Simulation summary

Within rev-vdW-DF2, the reaction Cu(cyclo[CH2CH2CHCHCH2CHCHCH])(hfac)* → Cu(hfac)* + cyclo[CH2CH2CHCHCH2CHCHCH]* on Al-terminated θ-CuAl2(001) (hfac: hexafluoroacetylacetonate) (remark: this method missed its lab check; a pose with a barely broken bond is lower; the saddle has no imaginary mode on a rigid slab; further bonds break past the saddle) is found to have an activation barrier from the adsorbed reactant of 1.21 eV. Within rev-vdW-DF2, CH3NHCH2CH2N(CH3)CH3* → CH3N(CH3)CH2CH2NCH3* + H* on Ni/Si-terminated NiSi(111) (remark: this method missed its lab check) is found to have an activation barrier from the adsorbed reactant of 0.68 eV and an energy of the transition state relative to the gas-phase reactant of -1.19 eV. CH2C(O)O* → CHC(O)O* + H* on Ir(111) was studied in RPBE//rev-vdW-DF2, where its activation barrier from the adsorbed reactant equals 0.45 eV. Within r²SCAN+rVV10//rev-vdW-DF2, the reaction Mo(PhEt)* → Mo(cyclo[C(CHCH3)CHCHCHCHCH])* + H* on Mo(110) (PhEt: ethylbenzene) (remark: the same calculation in rev-vdW-DF2 missed its lab check) is found to have an activation barrier from the adsorbed reactant of 0.41 eV. the reaction Ru(dmbd)(CO)3* → Ru(CO)3* + dmbd* on Ru(10-15) (dmbd: 2,3-dimethylbutadiene) was studied in RPBE//rev-vdW-DF2 (remark: the path may rise further; it probably has a faster way to split; only an estimate, as no saddle converged), where its activation barrier from the adsorbed reactant equals 1.00 eV and its energy of the transition state relative to the gas-phase reactant equals -0.38 eV. Within RPBE//rev-vdW-DF2, CH3C(O)CHC(CH2)O* → CH3CCHC(CH2)O* + O* on Co/Si-terminated CoSi(100) is found to have an activation barrier from the adsorbed reactant of 1.45 eV. the elementary step Al(CH3CH(CH2)CH3)3Br* → Al(CH3CH(CH2)CH3)2Br* + CH3CH(CH2)CH3* over the Al-terminated (110) surface of Al3Ta was studied in r²SCAN+rVV10//rev-vdW-DF2 (remark: the same calculation in rev-vdW-DF2 missed its lab check; only an estimate, as no saddle converged), where its activation barrier from the adsorbed reactant equals 0.51 eV. Within optB88-vdW//rev-vdW-DF2, the surface step AlH2(CH3CH(CH3)O)* → AlH(CH3CH(CH3)O)* + H* on the Al-terminated Al3Ti(110) surface (remark: the same calculation in rev-vdW-DF2 missed its lab check) is found to have an activation barrier from the adsorbed reactant of 0.39 eV and an energy of the transition state relative to the gas-phase reactant of -1.99 eV. Within r²SCAN+rVV10//rev-vdW-DF2, Al(CH3)F* → AlF* + CH3* on Rh(111) (remark: the same calculation in rev-vdW-DF2 missed its lab check; the slab's lower magnetic state isn't used) is found to have an activation barrier from the adsorbed reactant of 0.02 eV. Ti(NH2)Cl* → Ti(NH2)* + Cl* on N/Ti-terminated TiN(100) was studied in rev-vdW-DF2 (remark: this method missed its lab check), where its activation barrier from the adsorbed reactant equals 1.62 eV. Within RPBE//rev-vdW-DF2, CH3N(CH)NH2* → CH3NCH* + NH2* on Co(0001) is found to have an activation barrier from the adsorbed reactant of 0.40 eV. Within optB88-vdW//rev-vdW-DF2, the SiCl3CH2CHCH2* → CH2CHCH2* + SiCl3* step on the Si-terminated PtSi(011) surface, indexed with b < a < c (remark: the same calculation in rev-vdW-DF2 missed its lab check; a lower path, on which other bonds change too, may exist) is found to have an activation barrier from the adsorbed reactant of 1.50 eV and an energy of the transition state relative to the gas-phase reactant of -0.33 eV.